Relaxed structures from a DFT study of atomic O adsorbed on Rh(111) precovered with 6.0 P per nm²

They can include metastable forms and reference structures, such as a clean host or a free molecule. Learned potentials proposed many of the starting structures, and made any amorphous part.

A slab (OP6Rh64), relaxed in rev-vdW-DF2 with the first 32 atoms held:
71
Lattice="10.7803 0 0 -5.3901 9.336 0 0 0 22.5" pbc="T T F"
Rh 0 1.556 6
Rh 2.695 1.556 6
Rh 5.39 1.556 6
Rh 8.085 1.556 6
Rh -1.347 3.89 6
Rh 1.347 3.89 6
Rh 4.043 3.89 6
Rh 6.738 3.89 6
Rh -2.695 6.224 6
Rh 0 6.224 6
Rh 2.695 6.224 6
Rh 5.39 6.224 6
Rh -4.043 8.558 6
Rh -1.348 8.558 6
Rh 1.348 8.558 6
Rh 4.043 8.558 6
Rh 1.347 0.778 8.2
Rh 4.043 0.778 8.2
Rh 6.738 0.778 8.2
Rh 9.433 0.778 8.2
Rh 0 3.112 8.2
Rh 2.695 3.112 8.2
Rh 5.39 3.112 8.2
Rh 8.085 3.112 8.2
Rh -1.347 5.446 8.2
Rh 1.347 5.446 8.2
Rh 4.043 5.446 8.2
Rh 6.738 5.446 8.2
Rh -2.695 7.78 8.2
Rh 0 7.78 8.2
Rh 2.695 7.78 8.2
Rh 5.39 7.78 8.2
Rh 8.086 0 10.35
Rh -1.348 6.995 10.348
Rh 2.694 0.01 10.369
Rh -1.349 2.338 10.393
Rh 1.328 2.339 10.371
Rh 4.047 2.327 10.383
Rh 6.744 2.334 10.357
Rh 0.01 4.664 10.375
Rh 2.706 4.68 10.36
Rh 5.381 4.664 10.365
Rh 8.077 4.671 10.352
Rh 1.348 7.004 10.363
Rh 4.042 7.003 10.394
Rh 6.733 7 10.361
Rh -0.004 9.333 10.398
Rh 5.386 9.331 10.358
Rh -2.696 6.226 12.528
Rh 8.072 1.531 12.595
Rh 2.71 1.576 12.606
Rh -1.362 3.921 12.622
Rh 1.348 3.857 12.599
Rh 4.008 3.894 12.597
Rh 6.757 3.933 12.605
Rh -0.062 6.235 12.609
Rh 5.429 6.222 12.628
Rh -4.019 8.519 12.599
Rh -1.37 8.543 12.617
Rh 1.368 8.569 12.604
Rh 4.017 8.577 12.591
Rh 0.002 1.567 12.73
Rh 5.371 1.552 12.723
Rh 2.679 6.222 12.741
P 5.398 9.158 14.25
P 3.903 0.709 14.287
P 6.869 2.423 14.252
P -0.01 3.265 14.286
P 4.152 5.374 14.269
P 1.192 7.077 14.264
O 4.197 5.337 15.752

A slab (OP6Rh64), relaxed in rev-vdW-DF2 with the first 32 atoms held:
71
Lattice="10.7803 0 0 -5.3901 9.336 0 0 0 22.5" pbc="T T F"
Rh 0 1.556 6
Rh 2.695 1.556 6
Rh 5.39 1.556 6
Rh 8.085 1.556 6
Rh -1.347 3.89 6
Rh 1.347 3.89 6
Rh 4.043 3.89 6
Rh 6.738 3.89 6
Rh -2.695 6.224 6
Rh 0 6.224 6
Rh 2.695 6.224 6
Rh 5.39 6.224 6
Rh -4.043 8.558 6
Rh -1.348 8.558 6
Rh 1.348 8.558 6
Rh 4.043 8.558 6
Rh 1.347 0.778 8.2
Rh 4.043 0.778 8.2
Rh 6.738 0.778 8.2
Rh 9.433 0.778 8.2
Rh 0 3.112 8.2
Rh 2.695 3.112 8.2
Rh 5.39 3.112 8.2
Rh 8.085 3.112 8.2
Rh -1.347 5.446 8.2
Rh 1.347 5.446 8.2
Rh 4.043 5.446 8.2
Rh 6.738 5.446 8.2
Rh -2.695 7.78 8.2
Rh 0 7.78 8.2
Rh 2.695 7.78 8.2
Rh 5.39 7.78 8.2
Rh 8.085 0.002 10.348
Rh -4.034 7.005 10.348
Rh -1.349 7 10.342
Rh 2.693 0.011 10.369
Rh 10.777 -0.001 10.357
Rh -1.347 2.334 10.388
Rh 1.326 2.342 10.371
Rh 4.043 2.318 10.375
Rh 6.74 2.336 10.355
Rh -2.676 4.654 10.396
Rh 0.012 4.667 10.372
Rh 2.703 4.679 10.371
Rh 5.377 4.665 10.366
Rh 1.343 7.011 10.353
Rh 4.043 7.004 10.395
Rh -0.004 9.335 10.398
Rh -2.717 6.25 12.527
Rh 8.075 1.54 12.579
Rh 2.703 1.587 12.61
Rh -1.382 3.943 12.603
Rh 1.337 3.861 12.611
Rh 4.006 3.908 12.601
Rh 6.738 3.93 12.607
Rh -0.059 6.227 12.573
Rh 5.41 6.22 12.616
Rh -4.03 8.518 12.602
Rh -1.374 8.544 12.617
Rh 1.366 8.573 12.603
Rh 4.012 8.583 12.591
Rh 0 1.574 12.717
Rh 5.365 1.554 12.721
Rh 2.692 6.22 12.733
P 6.866 2.416 14.245
P 1.173 7.066 14.244
P 5.385 9.179 14.248
P 3.901 0.708 14.284
P 4.16 5.384 14.284
P 0.302 3.097 14.486
O -1.055 3.859 14.694
